First-principles data

Task: estimate the GGA-PBEsol result for BaAg2O2 (space group I41/amd) (+0.5% biaxial strain in the (110) plane).
Answer: strain energy per atom 0.285 meV/atom and average of the two in-plane principal stresses (tension taken as positive) 0.560 GPa

Q: What does PBE+D3(BJ) give for BiSb3Se6 (space group R3m) (+2.25% shear strain between [1-100] and [0001])?
A: The strain energy per atom is 1.350 meV/atom and the shear stress is 0.733 GPa.

Q: What does SevenNet-0 (machine-learned potential) give for MgY2Ge2 (space group P4/mbm, No. 127) ((100) biaxial strain, ε = +3%)?
A: The strain energy per atom is 11.65 meV/atom and the average of the two in-plane principal stresses (tension taken as positive) is 2.717 GPa.

Task: estimate the GFN1-xTB (tight binding) result for WMoS3Se (space group P3m1, No. 156) ((0001) plane strained biaxially by +1.6%, remaining dimensions unchanged) (remark: doubtful: it relaxed to a cell whose proportions differ from the given one's by over 8%).
Answer: strain energy per atom 5.689 meV/atom and average of the two in-plane principal stresses (tension taken as positive) 3.123 GPa